DFT results

## TiCrCN (#160)
DFT-PBEsol results
remark: not the ground state
volume: 9 Å^3/atom

## (010)-oriented SnGeO4 surface (#14), 4.7 Å thick film
DFT-PBE results
average nearest-neighbor distance: 1.887 Å
distance between the top and bottom atomic planes of the slab: 4.370 Å
shortest nearest-neighbor distance: 1.826 Å

## TiS (P-6m2), Pb substituting for Ti, 1 in 18
GFN1-xTB (tight binding) results
density of states within about 0.4 eV of the Fermi energy: 2.500 states/eV per atom

## In2AlP2As (#44), V_Al^{×} defect, 30-atom supercell, referenced to the pure elements
DFT-r2SCAN results
formation enthalpy: 5.1 eV

## zirconium cobalt hydride (#63)
DFT-PBE results
volume: 8 Å^3/atom

## BaRh2AsP (#107), P_As^{×} defect, 25-atom supercell, referenced to the pure elements
DFT-PBEsol results
formation enthalpy: -0.4 eV

## moganite (silicon dioxide) (#15), (001) surface plane, 3.4 Å thick film
HSE06@PBE results
ionization energy: 9.7 eV
measured: SiO2 (amorphous): ionisation energy 9.4 eV

## As4S3Se3 (#8)
PBE+D3(BJ) results
remark: without LO-TO splitting
top zone-centre optical mode: 324 1/cm

## InAlN2 (#31)
DFT (LDA) results
theoretical direct band gap: 1.125 eV
measured: Al0.5In0.5N (alloy, wurtzite, P63mc): optical gap 2.56 eV (film, sputtered on sapphire, degenerate n-type 10^20-10^21 cm-3, Burstein-Moss shifted)

## Ba4SnPbO8 (#65)
DFT-PBE results
effective mass of electrons: 0.46 m_e

## Ta4GeC3 (P-43m), neutral Ge vacancy, 64-atom cell
optB88-vdW results
density of states within about 0.4 eV of the Fermi energy: 0.458 states/eV per atom

## half-Heusler LiCdAs (#216)
DFT-HSE06 results
theoretical direct band gap: 0.596 eV

## β′-Ni2TiAl, V_Al^{×} defect, simulation box of 32 atoms
DFT-PBEsol results
density of states within about 0.4 eV of the Fermi energy: 0.787 states/eV per atom

## beta-GaSe (P63/mmc), sheet, 4 layers
DFT (LDA) results
energy of cleavage: 0.1 J/m²

## InGaAs2 (#26)
PBEsol+D3(BJ) results
theoretical VBM–CBM gap: 0.0 eV
measured: Ga0.5In0.5As (alloy, F-43m): band gap 0.75 eV

## Ta2W4C3N3 (#8)
WC results
remark: doubtful: it includes the strain energy of another functional's geometry
formation energy referenced to the Amm2 phases of TaW2N3 and TaW2C3: -165.8 meV per atom

## chalcopyrite CuInSe2 (I-42d)
DFT-PBE results
E_form: -0.4 eV per atom
measured: formation enthalpy -200 kJ/mol

## (11-20)-oriented indium(III) nitride surface, 7.2 Å thick film
DFT-PBEsol results
remark: doubtful: it includes the strain energy of another functional's geometry
surface energy σ: 1.4 J/m²

## cadmium metastannate (#155)
DFT-PBEsol results
theoretical largest eigenvalue gap in the neighborhood of the Fermi level: 0.491 eV
theoretical highest occupied to lowest unoccupied eigenvalue gap: 0.491 eV
measured: CdSnO3 (perovskite): band gap 3.0 eV

## TaMoN2 (#174)
DFT-r2SCAN results
remark: doubtful: the average over energy may be far from the value at the Fermi level itself, and can even change the other way
density of states within about 0.4 eV of the Fermi energy: 0.440 states/eV per atom

## (10-10)-oriented LiC6 surface (#191), 14.9 Å thick film
DFT-r2SCAN results
remark: doubtful: it includes the strain energy of another functional's geometry
surface energy σ: 4.0 J/m²

## CuPt-ordered Ga2PAs
DFT-HSE06 results
theoretical largest eigenvalue gap in the neighborhood of the Fermi level: 1.907 eV
theoretical highest occupied to lowest unoccupied eigenvalue gap: 1.907 eV
measured: GaP0.5As0.5 (alloy, F-43m): band gap 2.05 eV

## (001)-oriented B20 ruthenium monosilicide surface, 7.1 Å thick film
DFT-PBEsol results
remark: doubtful: it includes the strain energy of another functional's geometry
surface energy σ: 2.5 J/m²

## MnP-type platinum silicide, Pd_Pt defect, 1 in every 16 substituted
DFT-r2SCAN results
density of states within about 0.4 eV of the Fermi energy: 0.241 states/eV per atom